Calculated properties

| Compound | Space group | System | Theory | Magnetic moment [Bohr magnetons per atom] |
|---|---|---|---|---|
| NpRh$_{2}$Ge$_{2}$ (100) surface | No. 139 | 6.1-Å-thick slab | LDA | 0.8 |